DFT results

crystal & symmetry & functional & volume per atom [Å^3/atom] \\
\hline
trigonal Rb$_3$Bi(PO$_4$)$_2$ & P-3m1 & r2SCAN meta-GGA & 16.9 \\